Simulation summary

When Nb3Te4 (niobium telluride) (P63/m, #176) (partner: MgO(001), face: (1 0 0)) is calculated with DFT-r2SCAN, the work of adhesion to MgO(001) by r2SCAN is 0.49 J/m² and the wetting ratio with MgO(001) by r2SCAN is 0.50.
When tetragonal Ag2ZnSnS4 (110) on top of monoclinic TaON (111) is calculated with r²SCAN+rVV10, the work of separation is 0.717 J/m², the shortest distance across is 2.05 Å and the interface dipole is 0.145 eV.
We ran DFT-r2SCAN on a film of HfSc on a-ZrO2 (remark: a learned potential made the glass) and found that its work function of the parted electrode is 3.21 eV and its unrelaxed work of separation is 4.48 J/m².
We ran DFT-r2SCAN on W2B (I4/mcm) and found that its shear modulus is 171 GPa and its Young's modulus is 442 GPa.
When Aea2 Si2CN4(100) on I4/mmm Ca4Bi2O(001) is calculated with r²SCAN+rVV10 with HSE06 band edges, the valence offset (film less substrate) is -2.85 eV and the conduction offset (film less substrate) is 2.00 eV.
When F-43m CdTe(110) on Pnma YScO3(001) is calculated with r²SCAN+rVV10 with HSE06 band edges, the valence offset (film less substrate) is 1.93 eV and the conduction offset (film less substrate) is -3.09 eV.
We ran r²SCAN+rVV10 with HSE06 band edges on a tetragonal WO3 (001)/tetragonal Ba4Sb2O (001) heterostructure and found that its valence offset (film less substrate) is -2.67 eV and its conduction offset (film less substrate) is -1.96 eV.
When R3m InSe(0001) on Fd-3m Si(111), fit 2 is calculated with r²SCAN+rVV10 with HSE06 band edges, the valence offset (film less substrate) is 0.512 eV and the conduction offset (film less substrate) is 0.520 eV.
When a SnS/BiI3 heterobilayer is calculated with r²SCAN+rVV10 with HSE06 band edges, the electron barrier from the lower sheet into the upper is 1.63 eV.
When hexagonal NbAu2 (10-10) on top of cubic InSb (111)B, coincidence cell 3 is calculated with r²SCAN+rVV10, the shortest distance across is 2.80 Å and the interface dipole is -0.644 eV.
When a monoclinic InNbO4 (010)/cubic LiCl (100) heterostructure is calculated with r²SCAN+rVV10 with HSE06 band edges, the valence offset (film less substrate) is 0.0921 eV and the conduction offset (film less substrate) is -2.93 eV.
When a cubic Si (110)/tetragonal ZnGeP2 (110) heterostructure is calculated with r²SCAN+rVV10 with HSE06 band edges, the valence offset (film less substrate) is 0.300 eV and the conduction offset (film less substrate) is -0.452 eV.